Simulation summary

[DFT (PBEsol)] ScAl₂In₃N₆ [C2/m, No. 12]: mean electron effective mass = 0.20 electron masses
[rev-vdW-DF2] AlCl3 [C2/m], sheet, 1 layer: mean electron effective mass = 1.38 electron masses
[DFT (PBE)] BaTa2O6 [Pbam]: mean electron effective mass = 2.10 electron masses
[DFT (PBE)] Al₄Sb₃As [P-43m, No. 215]: mean electron effective mass = 0.17 electron masses
[r2SCAN meta-GGA] sulvanite-type copper tantalum sulfide: mean electron effective mass = 1.21 electron masses
[rev-vdW-DF2] Ge2TeSe [Pmc21] (remark: doubtful): mean electron effective mass = 0.25 electron masses
[vdW-DF-cx] Al₂Cl₅F [I4/mmm, No. 139]: mean electron effective mass = 0.24 electron masses
[LAK] 3R-moly disulfide (remark: doubtful): mean electron effective mass = 0.68 electron masses [expt.: MoS2 (P63/mmc): electron mass = 0.85 m_e (approximate, electron-doped surface layer, density of order 1e13 cm-2, ARPES)]
[GLLB-SC] Bi₄Se₃SI₄ [Pm, No. 6]: mean electron effective mass = 0.39 electron masses
[DFT (PBEsol)] HfO2 [P42/nmc] (remark: doubtful: the result may have an error that comes from the set-up or the analysis): mean electron effective mass = 0.84 electron masses
[r2SCAN+D4] BiSbTe₃ [P2/m, No. 10], two-dimensional structure, 1 layer: mean electron effective mass = 0.11 electron masses
[DFT (PBEsol)] La₄Sc₃InO₁₂ [P-1, No. 2]: mean electron effective mass = 1.88 electron masses
[DFT-LDA] Sc₄SbAs₃Se₈Te₄ [R3m, No. 160]: mean electron effective mass = 0.62 electron masses
[PBE+D4] As₄S₃Se₃ [Cm, No. 8]: mean electron effective mass = 0.17 electron masses
[PBE+D3(BJ)] Bi2Te3 [R-3m], sheet, 2 layers: mean electron effective mass = 0.08 electron masses
[GLLB-SC] orthorhombic germanium(II) sulfide [Pnma, No. 62], two-dimensional structure, 3 layers (remark: doubtful): mean electron effective mass = 1.66 electron masses